## amorphous In-Ga oxide (In:Ga = 1:5), H atom (neighbours In at 1.80 Å (which has 4 O), In at 2.33 Å (5 O); nearest O at 2.49 and 2.53 Å) at an O vacancy holding one H (charge 0; as H on metal; the missing O was bonded to 1 In and 2 Ga; nearest metals Ga at 1.7 Å, In at 1.9 Å, Ga at 2.3 Å, Ga at 3.3 Å and In at 3.4 Å)
r2SCAN meta-GGA results
remark: not checked against measurements; a learned potential made the glass; this form is never the stable one in HSE06
¹H isotropic hyperfine coupling constant: 285 MHz
smallest-magnitude eigenvalue of the ¹H hyperfine matrix: 282 MHz
¹H HFCC (intermediate-magnitude principal component): 283 MHz
¹H A-tensor principal value (largest by absolute value): 289 MHz

## amorphous InGaZnO4 of low density (4.75 g/cm³), H atom (no metal; nearest O at 2.91 and 3.33 Å; H at 0.747 Å) at an O vacancy with two H 3.0 Å away (charge +1; as H2; the missing O was bonded to 1 Ga and 2 Zn; the metals nearest to the vacant site are Ga at 1.8 Å, Zn at 2.6 Å, Zn at 2.8 Å, In at 3.1 Å and Ga at 3.7 Å)
HSE06 on r2SCAN geometries results
remark: not checked against measurements; a learned potential made the glass; the structure isn't a minimum in HSE06; this form is never the stable one in HSE06
¹H isotropic hyperfine coupling constant: 2.6 MHz
smallest-magnitude eigenvalue of the ¹H hyperfine matrix: 1.0 MHz
¹H HFCC (intermediate-magnitude principal component): 1.5 MHz
¹H A-tensor principal value (largest by absolute value): 5.3 MHz

## a-InZnO (In:Zn = 5:1), H atom (neighbours In at 2.07 Å (which has 5 O), In at 2.15 Å (5 O), In at 2.25 Å (4 O); nearest O at 2.60 and 2.69 Å) at an O vacancy with one H 2.5 Å away (charge 0; as H on metal; the missing O was bonded to 3 In and 1 Zn; the metals nearest to the vacant site are In at 2.0 Å, In at 2.4 Å, In at 2.5 Å, In at 2.5 Å and Zn at 3.7 Å)
r2SCAN meta-GGA results
remark: not checked against measurements; a learned potential made the glass; it may ionize in a larger cell; this form is never the stable one in HSE06
¹H isotropic hyperfine coupling constant: 79 MHz
smallest-magnitude eigenvalue of the ¹H hyperfine matrix: 76.6 MHz
¹H HFCC (intermediate-magnitude principal component): 77.5 MHz
¹H A-tensor principal value (largest by absolute value): 82.8 MHz

## a-InZnO (In:Zn = 1:2), H atom (neighbours Zn at 1.64 Å (which has 3 O), Zn at 1.73 Å (3 O); nearest O at 2.58 and 2.68 Å) at an O vacancy with one H 3.9 Å away (charge 0; as H on metal; the missing O was bonded to 1 In and 3 Zn; the metals nearest to the vacant site are In at 1.9 Å, Zn at 1.9 Å, In at 2.4 Å, In at 2.6 Å and Zn at 3.2 Å)
LAK on r2SCAN geometries results
remark: not checked against measurements; a learned potential made the glass; it may ionize in a larger cell; this form is never the stable one in HSE06
¹H isotropic hyperfine coupling constant: 9.0 MHz
smallest-magnitude eigenvalue of the ¹H hyperfine matrix: 8.0 MHz
¹H HFCC (intermediate-magnitude principal component): 8.2 MHz
¹H A-tensor principal value (largest by absolute value): 10.7 MHz

## a-InGaO (In:Ga = 1:2), H atom (neighbours Ga at 1.58 Å (which has 3 O); nearest O at 2.69 and 2.90 Å) at an O vacancy holding one H (charge 0; as H on metal; the missing O was bonded to 1 In and 2 Ga; nearest metals Ga at 1.7 Å, In at 2.1 Å, Ga at 2.4 Å, In at 3.0 Å and Ga at 3.6 Å)
LAK on r2SCAN geometries results
remark: not checked against measurements; a learned potential made the glass; it may ionize in a larger cell; this form is never the stable one in HSE06
¹H isotropic hyperfine coupling constant: 71.4 MHz
smallest-magnitude eigenvalue of the ¹H hyperfine matrix: 66.7 MHz
¹H HFCC (intermediate-magnitude principal component): 68.9 MHz
¹H A-tensor principal value (largest by absolute value): 78.8 MHz

## amorphous oxide with a metal composition of In:Ga:Zn = 5:1:6, H atom (neighbours Ga at 1.62 Å (which has 3 O), In at 2.13 Å (3 O); nearest O at 2.74 and 2.82 Å) at an O vacancy holding one H (charge 0; as H on metal; the missing O was bonded to 1 In, 1 Ga and 1 Zn; nearest metals Ga at 2.0 Å, In at 2.1 Å, Zn at 2.5 Å, Zn at 3.3 Å and Zn at 3.7 Å)
LAK on r2SCAN geometries results
remark: not checked against measurements; a learned potential made the glass; it may ionize in a larger cell; this form is never the stable one in HSE06
¹H isotropic hyperfine coupling constant: 91 MHz
smallest-magnitude eigenvalue of the ¹H hyperfine matrix: 86.0 MHz
¹H HFCC (intermediate-magnitude principal component): 89.0 MHz
¹H A-tensor principal value (largest by absolute value): 98.0 MHz

## amorphous oxide with a metal composition of In:Ga:Zn = 1:1:4, H that isn't a hydroxyl's at an O vacancy holding one H (charge 0; with one electron trapped on metals)
LAK on r2SCAN geometries results
remark: not checked against measurements; a learned potential made the glass; such forms are almost never the stable ones; most sites may ionize in a larger cell; some sites have a separate and much higher structure than the next lower charge's
average isotropic ¹H hyperfine coupling constant over 11 sites: 73 MHz
lowest of 11 site values of the isotropic ¹H hyperfine parameter: 5.0 MHz
isotropic part of the ¹H hyperfine tensor (highest value among 11 sites): 141 MHz
1σ spread in A_iso(¹H) across 11 sites: 50 MHz
a_iso(¹H), mean of 3 sites with 1 In and 1 Zn bonded: 84 MHz
¹H isotropic hfc, mean over 3 sites where it bonds to 2 Zn: 81 MHz

## amorphous oxide with a metal composition of In:Ga:Zn = 2:1:1, H atom (neighbours Zn at 1.68 Å (which has 3 O), Zn at 1.77 Å (3 O), In at 2.44 Å (4 O); nearest O at 2.59 and 2.69 Å) at an O vacancy with one H 2.0 Å away (charge 0; as H on metal; the missing O was bonded to 1 In, 1 Ga and 1 Zn; the metals nearest to the vacant site are Ga at 1.7 Å, In at 2.3 Å, Zn at 2.6 Å, Zn at 2.9 Å and Ga at 3.4 Å)
LAK on r2SCAN geometries results
remark: not checked against measurements; a learned potential made the glass; this form is never the stable one in HSE06
¹H isotropic hyperfine coupling constant: 87.4 MHz
smallest-magnitude eigenvalue of the ¹H hyperfine matrix: 83.8 MHz
¹H HFCC (intermediate-magnitude principal component): 85.4 MHz
¹H A-tensor principal value (largest by absolute value): 93.2 MHz

## a-InZnO (In:Zn = 1:5), H atom (neighbours Zn at 1.75 Å (which has 3 O), Zn at 1.80 Å (3 O); nearest O at 2.70 and 2.79 Å) at an O vacancy holding one H (charge 0; as H on metal; the missing O was bonded to 1 In and 3 Zn; nearest metals Zn at 1.9 Å, Zn at 2.2 Å, Zn at 2.2 Å, In at 2.7 Å and Zn at 3.1 Å)
HSE06 on r2SCAN geometries results
remark: not checked against measurements; a learned potential made the glass; it may ionize in a larger cell; this form is never the stable one in HSE06
¹H isotropic hyperfine coupling constant: 18.8 MHz
smallest-magnitude eigenvalue of the ¹H hyperfine matrix: 16.7 MHz
¹H HFCC (intermediate-magnitude principal component): 16.8 MHz
¹H A-tensor principal value (largest by absolute value): 22.7 MHz

## amorphous oxide with a metal composition of In:Ga:Zn = 4:2:3, H atom (neighbours Ga at 1.59 Å (which has 3 O); nearest O at 2.50 and 2.60 Å) at an O vacancy with one H 3.5 Å away (charge 0; as H on metal; the missing O was bonded to 1 In, 1 Ga and 2 Zn; the metals nearest to the vacant site are In at 1.7 Å, In at 2.2 Å, In at 2.3 Å, Zn at 2.9 Å and Ga at 3.4 Å)
r2SCAN meta-GGA results
remark: not checked against measurements; a learned potential made the glass; this form is never the stable one in HSE06
¹H isotropic hyperfine coupling constant: 6.9 MHz
smallest-magnitude eigenvalue of the ¹H hyperfine matrix: 5.7 MHz
¹H HFCC (intermediate-magnitude principal component): 6.3 MHz
¹H A-tensor principal value (largest by absolute value): 8.7 MHz